Calculations on an O atom (bonded to 1 In and 2 Ga; 3.07 Å from the defect) at an O vacancy holding two H (charge 0; as two H on metals; the missing O was bonded to 2 Ga and 1 Zn; nearest metals Ga at 1.7 Å, Ga at 1.9 Å, Zn at 2.0 Å, Zn at 3.8 Å and In at 3.9 Å) in InGaZnO4 in the amorphous phase with r2SCAN (remark: not checked against measurements; a learned potential made the glass; with the core hole its sign may differ) yield a ΔEB(O 1s, initial state) with respect to the pristine-film O average of 0.44 eV and a ΔEB(O 1s, initial state) with respect to the same site in the defect-free cell of 0.08 eV.